formula & system & method & remark & bond length O-Si [Å] & bond length O-Ti (to the adsorbate) [Å] \\
\hline
(OH + H)/Si0.5Ge0.5(100) (Si–OH and Ge–H on each dimer, alternate sides of the row) & surface O atom (bonded to Si, and to Ti of the adsorbate; level with the adsorbate-free surface's top heavy atom) beside the adsorbed product of the step O-H* + Ti(NMe2)4 → O-Ti(NMe2)3* + HNMe2, coverage 0.82 × 10¹⁴ cm⁻² & r²SCAN+rVV10 & one random arrangement of the alloy; the product may have lower forms & 1.61 & 1.87 \\